Calculated properties

The band of the umbrella of CH3 bonded to Hf (one mode per cell) at the reacting site after the step O-H* + Hf(MeCp)2Me(OMe) → O-Hf(MeCp)Me(OMe)* + MeCpH on alpha-cristobalite SiO2 (101) surface carrying 4.9 × 10¹⁴ single silanols/cm² (cell area 1.6 nm²) was studied in DFT-PBEsol (remark: not checked against measurements; the product may have lower forms; rough, from few k-points), where its I_IR per cell (in-plane, x + y) equals 8.9 km/mol.

The band of the rock of GeH2 bonded to Ge and Si (mixed with the rock of GeH3 bonded to Ge; one mode per cell) at the reacting site after the step Ge2H6(g) → Ge2H5* + H* (at two bonded surface atoms (bare Si and bare Si)) on H/Si(110) (H-capped everywhere but the reacting site) (cell area 1.3 nm²) was studied in rev-vdW-DF2 (remark: not checked against measurements; the product may have lower forms; less sure, as it couples to atoms that were held), where its infrared band strength per cell for out-of-plane polarisation equals 0.0 km/mol.

Within DFT-PBEsol, the band of the bend of NH bonded to Ru and Si (the lower in wavenumber of 2 such; one mode per cell) at the reacting site after the step N-H* + RuCp2 → N-Ru(C5H5)* + CpH on β-Si3N4(0001) with 6.0 NH2 and 6.0 NH per nm² (1.5 nm² cell) (remark: not checked against measurements; the product may have lower forms; less sure, as it couples to atoms that were held) is found to have an infrared band strength per cell for out-of-plane polarisation of 0.0 km/mol.

The band of the bend of OH bonded to two Hf (the higher in wavenumber of 2 such; one mode per cell) at the reacting site before the step O-H* + Ru(EtCp)(dmpd) → O-Ru(EtCp)* + Hdmpd (dmpd = 2,4-dimethylpentadienyl) on hydroxylated monoclinic HfO2(-111) with terminal and bridging OH densities of 2.3 and 2.3 nm⁻² respectively (cell area 1.3 nm²) was studied in r2SCAN+rVV10 (remark: not checked against measurements), where its infrared band strength per cell for out-of-plane polarisation equals 0.4 km/mol.

Within DFT-PBEsol, the band of the antisymmetric C-H stretch of CH3 bonded to C (mixed with the antisymmetric C-H stretch of CH2 bonded to C and Zn; 3 modes per cell) at the reacting site before the step O-H* + O-ZnEt* → (O)2Zn* + C2H6 (earlier: ZnEt2 binds at O-H and loses Et as C2H6) on amorphous InGaZnO4 with 6.9 OH per nm² (1.2 nm² cell) (remark: not checked against measurements; one small patch, and a learned potential made the glass; rough, from few k-points) is found to have an I_IR per cell (in-plane, x + y) of 28 km/mol.

The band of the bend of CH bonded to two C and Mo (mixed with the bend of CH bonded to two C and two Mo; the 3rd highest in wavenumber of 6 such; 2 modes per cell) at the reacting site after the step aniline → NHPh* + H* (aniline dissociates at a bond to H) on bare (110)-oriented Mo (cell area 1.1 nm²) was studied in r2SCAN+rVV10 (remark: not checked against measurements; the product may have lower forms), where its infrared band strength per cell for out-of-plane polarisation equals 0.2 km/mol.

The band of the bend of CH bonded to two C and Ru (the 4th highest in wavenumber of 5 such; 2 modes per cell) at the reacting site after the step O-H* + Ru(EtCp)2 → O-Ru(EtCp)* + EtCpH on hydroxylated α-Al2O3(0001) surface with 15.3 bridging OH groups per nm² (cell area 1.4 nm²) was studied in DFT-PBEsol (remark: not checked against measurements; the product may have lower forms), where its infrared band strength per cell for out-of-plane polarisation equals 4.6 km/mol.

The band of the bend of CH bonded to two C and Ru (the 3rd highest in wavenumber of 7 such; 2 modes per cell) at the reacting site after the step RuCp2 → Ru(C5H5)* + C5H5* on Ru(0001) surface with a (2×2) overlayer of O in hcp hollows at 0.25 ML coverage (cell area 1.0 nm²) was studied in r2SCAN+rVV10 (remark: not checked against measurements; the product may have lower forms), where its infrared band strength per cell for out-of-plane polarisation equals 0.0 km/mol.